First-principles data

Formula; Space group; Case; Functional; Result
F6Na3Sc(001) surface; P2_1/c; d_slab = 12.2 Å; r2SCAN; E_surf 0.50 J/m^2
CuGa4Ni2Y; R-3m; -; PBEsol; atomic volume 15.0 Å³/atom
Pb4Sn2Se3Te3; P1; -; M06-SX; "calculated largest E_g near the Fermi energy 0.583 eV; calculated energy separation between the highest filled and lowest empty states 0.583 eV"
BeCdP4Sn2; I-4; -; PET-OMat-S+D3(BJ) (machine-learned potential); "isotropic shear modulus μ (Hill approximation) 37.44 GPa; Young's modulus E in the Hill approximation 95.12 GPa; stiffness matrix element C11 99.94 GPa; stiffness matrix element C12 52.46 GPa; stiffness matrix element C13 52.70 GPa; stiffness matrix element C33 105.7 GPa"